At the r2SCAN level, Ti<sub>3</sub>VMo (space group No. 12) shows a field gradient Vzz (V) of 1.08 ×10²¹ V/m², a field gradient's asymmetry (V) of 0.23, a quadrupole coupling size (V) of 1.36 MHz, a highest NQR line (V) of 0.289 MHz, a field gradient Vzz (Mo) of -6.10 ×10²¹ V/m² and a field gradient's asymmetry (Mo) of 0.57.

At the r2SCAN level, CoIrGaAl (space group No. 99) shows a plasma frequency of 4.74 eV, a rms Fermi velocity of 6.83 ×10⁵ m/s, a resistivity times mean free path of 16.2 ×10⁻¹⁶ Ω m², a lowest plasma frequency of 4.05 eV, a highest plasma frequency of 5.05 eV and a resistivity times mean free path along best axis of 14.5 ×10⁻¹⁶ Ω m².

At the r2SCAN+rVV10 level, W<sub>3</sub>Se<sub>4</sub>S<sub>2</sub> (space group No. 187) shows an electron effective mass of 0.43 m_e.

According to r2SCAN, Cr2Pd3Pt3 (space group Pmmm) has a states at Fermi level with spin-orbit coupling of 1.17 per eV per atom.

At the r2SCAN+rVV10 level, RbAgPb<sub>2</sub>Br<sub>6</sub> (space group No. 146) shows a distance to the next valence band of 0.19 eV.

According to r2SCAN, LaY<sub>7</sub>O<sub>12</sub> (space group No. 15) has a bulk over shear modulus of 2.34, a longitudinal sound speed of 6.65 km/s, a transverse sound speed of 3.47 km/s, a mean sound speed of 3.89 km/s, a Debye temperature of 466 K and a minimum lattice thermal conductivity of 1.2 W/(m K).

According to HSE06, CsK<sub>3</sub>U<sub>2</sub>Te<sub>6</sub> (space group No. 12) has a computed least direct gap of 1.90 eV.

At the r2SCAN+rVV10 level, Ba<sub>2</sub>Au<sub>2</sub>AsP (space group No. 187) shows a quadrupole coupling size (As) of 128 MHz, a highest NQR line (As) of 63.8 MHz, a field gradient Vzz (P) of -8.31 ×10²¹ V/m² and a field gradient's asymmetry (P) of 0.00.

At the r2SCAN+rVV10 shifted to the HSE06 gap level, C<sub>13</sub>H<sub>12</sub>N<sub>2</sub>O<sub>4</sub>S<sub>2</sub> (space group No. 2) shows an onset of direct absorption at 1 per μm of 3.19 eV, a computed onset above band gap of 0.31 eV, an onset of direct absorption at 10 per μm of 4.28 eV, a direct absorption at 589 nm of 0.00 per μm and an efficiency of an ideal solar cell 0.5 μm thick by direct absorption of 2.2 %.

According to r2SCAN, BaAuZn<sub>11</sub> (space group No. 12) has a mean Bader basin volume (Ba) of 24.8 Å³, a mean Bader basin volume (Au) of 22.4 Å³ and a mean Bader basin volume (Zn) of 15.8 Å³.

According to r2SCAN, BaSn<sub>2</sub>O<sub>3</sub> (space group No. 15) has an elastic constant (C44) of 19.3 GPa, an elastic constant (C55) of 18.9 GPa, an elastic constant (C66) of 12.2 GPa, an elastic constant (C15) of -7.3 GPa, an elastic constant (C25) of -3.0 GPa and an elastic constant (C35) of -6.4 GPa.

According to r2SCAN, Y<sub>2</sub>Pt<sub>3</sub>ZnSn<sub>4</sub> (space group No. 115) has a plasma frequency of 4.46 eV, a rms Fermi velocity of 6.53 ×10⁵ m/s, a resistivity times mean free path of 17.6 ×10⁻¹⁶ Ω m², a lowest plasma frequency of 3.79 eV, a highest plasma frequency of 4.75 eV and a resistivity times mean free path along best axis of 15.8 ×10⁻¹⁶ Ω m².

At the r2SCAN level, Na<sub>3</sub>CrV<sub>3</sub>S<sub>8</sub> (space group No. 160) shows a computed band gap of 0.00 eV.

According to r2SCAN, Na6Nb8O15(PO4)5 (space group R32) has a magnetisation of 0.017 T.

At the r2SCAN level, ScPdCuSn (space group No. 216) shows a states at the Fermi level per eV per atom of its element (Sc 3d) of 0.68, a states at the Fermi level per eV per atom of its element (Pd 4d) of 0.15, a states at the Fermi level per eV per atom of its element (Cu 3d) of 0.086, a states at the Fermi level per eV per atom of its element (Sn 5s) of 0.021 and a states at the Fermi level per eV per atom of its element (Sn 5p) of 0.23.

According to r2SCAN, HfZnAl (space group No. 194) has a reflectance (450 nm) of 44 %, a reflectance (550 nm) of 47 %, a reflectance (633 nm) of 50 % and a reflectance (650 nm) of 50 %.